{"compound": "adsorbate-free Cu(110)", "system": "surface Cu atom (bonded to H and 7 Cu, and to Si of the adsorbate; 0.1 Å above the adsorbate-free surface's top heavy atom; one of 3 alike) beside the adsorbed product of the step SiH4 → SiH3* + H*, coverage = 0.93/nm2", "method": "RPBE ΔSCF on r2SCAN+rVV10 geometries", "remark": "its lab check passed, but had no case like this; the product may have lower forms", "core-level Cu 2p3/2 binding energy (from the Fermi level, calibrated to one measured line) [eV]": 933.03, "core-level Cu 2p3/2 binding-energy shift (relative to the substrate's own line) [eV]": 0.22}